Formula  Space group  System  Functional  Remark  Fermi velocity averaged over the Fermi surface [×10⁵ m/s]
yttrium nickel germanide YNi₂Ge₂  I4/mmm  relaxed using the r2SCAN functional  r2SCAN+SOC  -  5.43
SrSn4  Cmcm  r2SCAN structure, axes a < c < b  r²SCAN  -  8.87
K-Au-In compound KAu₄In₂  I4/mcm  relaxed using the r2SCAN functional  PBEsol  -  9.41
alpha-WB  I41/amd  r2SCAN structure  r2SCAN+SOC  -  7.25
Hg-Cd compound Hg₂Cd  I4/mmm  relaxed using the r2SCAN functional  r²SCAN  the lattice has imaginary phonons at 295 K in one or more functionals  14.2
platinum germanide PtGe₂  Pnnm  r²SCAN geometry, c < a < b setting  r2SCAN+SOC  -  6.06
Zr-Ga-Sn compound Zr₅GaSn₃  P6₃/mcm  relaxed using the r2SCAN functional  LAK  -  3.54
ZrIrSn  P-62c  r2SCAN structure  r2SCAN+SOC  -  2.35